Computed values

PBEsol predicts that Li2MgPbS4 (#82) has a formation energy of -0.91 eV per atom.

r2SCAN predicts that ScNb2In3 (#65) has a formation energy of -0.19 eV per atom.

mBEEF gives Ta4FeCu3 (#47) (remark: doubtful: it includes the strain energy of another functional's geometry) a formation energy of 0.11 eV per atom.

r2SCAN predicts that NbSi2 (P6/mmm) has a formation energy of -0.03 eV per atom. When NbSi2 (P6222) is measured, the formation enthalpy is -32.1 kcal/mol (298 K).

SevenNet-l3i5 (machine-learned potential) predicts that Rb2CsRuF6 (#225) has a formation energy of -2.35 eV per atom.

r2SCAN+D3(BJ) predicts that C8H6Cl4 (#2) has a formation energy of -0.19 eV per atom.

SevenNet-0 (machine-learned potential) predicts that Ag3TeF8 (C222) has a formation energy of -1.45 eV per atom.

PBEsol gives Mn5B3 (#140) a formation energy of -0.46 eV per atom.